First-principles data

hydroxylated (-111) surface of monoclinic ZrO2 with 4.5 bridging OH groups per nm², In atom (bonded to 3 C, and to O of the surface) of intact adsorbed InMe3, 0.75 nm⁻² coverage by HSE06 ΔSCF on r2SCAN+rVV10 geometries (remark: not checked against measurements; a bond of the surface opens) => In 3d5/2 binding energy shift relative to In bonded to 3 C in gas-phase trimethylindium -2.00 eV
W(110)-(2×1) with 0.5 ML of O in threefold hollow sites, In atom (in C2H6In; bonded to 2 C, and to 3 W of the surface) of the adsorbed product of the step InMe3 → InMe2* + Me*, 0.88 nm⁻² coverage by r2SCAN ΔSCF on r2SCAN+rVV10 geometries (remark: not checked against measurements; the product may have lower forms) => work-function-corrected In 3d5/2 core-level shift relative to In bonded to 3 C in gaseous InMe3 (adsorbate-free surface Φ added) -1.37 eV, initial-state part of the In 3d5/2 shift (relative to In bonded to 3 C in gaseous InMe3, after adding the adsorbate-free surface's work function) 1.36 eV, final-state (screening) part of the In 3d5/2 shift (relative to In bonded to 3 C in gaseous InMe3, after adding the adsorbate-free surface's work function) -2.73 eV